{"formula": "Nb3SI3Br3Cl", "sg": "No. 156", "xc": "r2SCAN+rVV10", "mean Bader effective charge QB of Nb [e]": 1.48, "mean Bader effective charge QB of S [e]": -0.89, "mean Bader effective charge QB of I [e]": -0.44, "mean Bader effective charge QB of Br [e]": -0.51, "mean Bader effective charge QB of Cl [e]": -0.70}
{"formula": "SrNi2S3", "sg": "No. 92", "xc": "r2SCAN", "average electron effective mass [m_0]": 1.20}
{"formula": "K2Al2O(OH)6", "sg": "Aea2", "xc": "r2SCAN", "zz component of the K electric-field-gradient tensor in its principal axis system [×10²¹ V/m²]": -1.87, "EFG asymmetry parameter η at the K site": 0.83, "unsigned quadrupole coupling constant (QCC) of K [MHz]": 2.73, "highest ν_NQR(K) [MHz]": 1.51, "zz component of the Al electric-field-gradient tensor in its principal axis system [×10²¹ V/m²]": -1.15, "EFG asymmetry parameter η at the Al site": 0.51}
{"formula": "Sr8AgZn2", "sg": "No. 8", "xc": "r2SCAN", "Sr 4d partial density of states at the Fermi level per eV per Sr atom": 0.79, "Ag 4d partial density of states at the Fermi level per eV per Ag atom": 0.024, "Zn 3d partial density of states at the Fermi level per eV per Zn atom": 0.005}
{"formula": "Pb2VOF6", "sg": "No. 15", "xc": "r2SCAN+U", "electron effective mass mn* (density of states) [m_0]": 5.5, "Nc at 300 K [cm^-3]": 3.3e+20, "E(next same-spin CB) − E(lowest CB) [eV]": 0.00, "energy of the opposite-spin conduction band minimum above the CBM [eV]": 0.73, "mh [m_0]": 19, "hole density-of-states effective mass [m_0]": 7.8}
{"formula": "Rb2Ca2USe6", "sg": "C2/m", "xc": "HSE06", "calculated E_gap [eV]": 2.11}
{"formula": "Ag2Au3F6", "sg": "No. 167", "xc": "HSE06", "calculated E_gap [eV]": 0.00}
{"formula": "Y2AgC", "sg": "No. 11", "xc": "r2SCAN", "volume magnetization μ0M [T]": 0.10, "degree of spin polarisation at the Fermi energy [%]": 61}
{"formula": "ordered TlMg0.5Hg0.5Cl3", "sg": "No. 14", "xc": "r2SCAN+rVV10", "E_above_hull [meV/atom]": 35, "cohesive energy of the solid [eV per atom]": 2.91, "crystallographic density Dx [g/cc]": 5.47, "energy of formation including the spin-orbit interaction [eV per atom]": -1.360}
{"formula": "C18H12CoN2S2", "sg": "P21/c", "xc": "r2SCAN+rVV10", "44 component of the elastic stiffness tensor in Voigt notation [GPa]": 15.7, "55 component of the elastic stiffness tensor in Voigt notation [GPa]": 4.3, "66 component of the elastic stiffness tensor in Voigt notation [GPa]": 7.1, "15 component of the elastic stiffness tensor in Voigt notation [GPa]": 0.2, "25 component of the elastic stiffness tensor in Voigt notation [GPa]": -1.0, "35 component of the elastic stiffness tensor in Voigt notation [GPa]": -1.5}
{"formula": "Cr2TiS4", "sg": "No. 8", "xc": "r2SCAN", "electron m* at 6° relative to the c axis [m_0]": 2.0, "me*[010] [m_0]": 2.1, "electron effective mass m* along a direction tilted 6° from the reciprocal axis a* [m_0]": 4.5}
{"formula": "Mg4GeSe6", "sg": "Cc", "xc": "HSE06", "calculated E_gap [eV]": 2.04}
{"formula": "Fr2AsOF5", "sg": "No. 107", "xc": "r2SCAN", "mean atomic volume [Å³/atom]": 21.9}
{"formula": "Y2RhIn8", "sg": "No. 123", "xc": "r2SCAN", "mean atomic volume [Å³/atom]": 23.4}
{"formula": "Ti3NiIr2ZnAl2", "sg": "No. 38", "xc": "r2SCAN", "unscreened free-carrier plasma energy ħω_p [eV]": 1.85, "minimum unscreened plasma energy over polarizations [eV]": 1.56, "first (lowest) plasmon energy [eV]": 15.27, "solar absorptance of an opaque sample [%]": 44, "daylight transmittance of a 10 nm film [%]": 18, "spectral extent of optical hyperbolicity [eV]": 0.00}
{"formula": "YCu3Te3", "sg": "No. 148", "xc": "r2SCAN", "11 component of the elastic stiffness tensor in Voigt notation [GPa]": 95.7, "12 component of the elastic stiffness tensor in Voigt notation [GPa]": 33.1, "13 component of the elastic stiffness tensor in Voigt notation [GPa]": 29.4, "33 component of the elastic stiffness tensor in Voigt notation [GPa]": 90.6, "44 component of the elastic stiffness tensor in Voigt notation [GPa]": 5.1, "14 component of the elastic stiffness tensor in Voigt notation [GPa]": 1.0}
{"formula": "Ba2Ag3In2", "sg": "No. 63", "xc": "r2SCAN", "bulk modulus B0 [GPa]": 40}
{"formula": "BaNiGe", "sg": "C2/m", "xc": "r2SCAN", "bare plasma frequency ωpl [eV]": 2.64, "Fermi-surface rms average of vF [×10⁵ m/s]": 3.43, "figure of merit ρ0λ [×10⁻¹⁶ Ω m²]": 26.8, "ωp,min [eV]": 1.92, "max. plasma freq. [eV]": 3.25, "product of resistivity and electron mean free path along the most favourable axis [×10⁻¹⁶ Ω m²]": 19.9}
{"formula": "Y12Ni6Pb", "sg": "No. 204", "xc": "r2SCAN", "Y 4d partial density of states at the Fermi level per eV per Y atom": 0.84, "Ni 3d partial density of states at the Fermi level per eV per Ni atom": 0.43, "Pb 6s partial density of states at the Fermi level per eV per Pb atom": 0.015, "Pb 6p partial density of states at the Fermi level per eV per Pb atom": 0.38}
{"formula": "LaNiZn2", "sg": "R3m", "xc": "r2SCAN", "unsigned quadrupole coupling constant (QCC) of Ni [MHz]": 34.3, "highest ν_NQR(Ni) [MHz]": 17.1}
{"formula": "NbIr3Ga2", "sg": "No. 123", "xc": "r2SCAN", "zz component of the Nb electric-field-gradient tensor in its principal axis system [×10²¹ V/m²]": 0.93, "EFG asymmetry parameter η at the Nb site": 0.00, "unsigned quadrupole coupling constant (QCC) of Nb [MHz]": 7.20, "highest ν_NQR(Nb) [MHz]": 1.20, "zz component of the Ga electric-field-gradient tensor in its principal axis system [×10²¹ V/m²]": -1.28, "EFG asymmetry parameter η at the Ga site": 0.00}
{"formula": "SrAgFe2Cl8", "sg": "No. 12", "xc": "r2SCAN+U+rVV10", "effective hole mass parallel to b [m_0]": 4.3}
{"formula": "ScW4O12", "sg": "No. 12", "xc": "r2SCAN+U", "Sc 3d partial density of states at the Fermi level per eV per Sc atom": 0.011, "W 5d partial density of states at the Fermi level per eV per W atom": 0.33, "O 2p partial density of states at the Fermi level per eV per O atom": 0.026}
{"formula": "Ni2GaAl4", "sg": "R-3m", "xc": "r2SCAN", "interband part of Im ε(ω) at a photon energy of 0.5 eV": 69, "interband part of Im ε(ω) at a photon energy of 0.75 eV": 40, "interband part of Im ε(ω) at a photon energy of 1 eV": 32, "interband part of Im ε(ω) at a photon energy of 1.25 eV": 21, "interband part of Im ε(ω) at a photon energy of 1.5 eV": 13, "interband part of Im ε(ω) at a photon energy of 2 eV": 8.7}